First-principles data

At the OFR2 level, HfSnS2SeTe in P1 (remark: doubtful: it includes the strain energy of another functional's geometry) shows an energy of mixing ΔE_mix (reference states: Hf2S2SeTe and Sn2S2SeTe, both in space group Pm) of 30.68 meV/atom.